Measurements on SnO2 (rutile, P42/mnm) find a highest zone-centre phonon of 776 cm⁻¹ (single crystal, B2g, Raman). GGA-PBEsol predicts that SnO2 (stannic oxide) (space group Fd-3m) (remark: without LO-TO splitting) has a highest zone-center phonon of 946 cm-1.